Calculated properties

amorphous InGaZnO4, O atom (bonded to 1 In, 1 Ga and 1 Zn; 2.65 Å from the defect) at an O vacancy holding two H (charge +2; as one H on metal and a hydroxyl; the missing O was bonded to 2 Ga and 1 Zn; nearest metals Ga at 2.0 Å, Zn at 2.1 Å, Ga at 2.5 Å, Ga at 3.1 Å and In at 3.4 Å) | r2SCAN meta-GGA (remark: not checked against measurements; a learned potential made the glass; without the cell's charged background, about 0.2 eV higher per unit of positive charge; with the core hole its sign may differ) | initial-state O 1s core-level shift (CLS) from the mean O binding energy in the defect-free film 0.27 eV | initial-state oxygen 1s core-electron binding energy minus that of the same atom without the defect 0.41 eV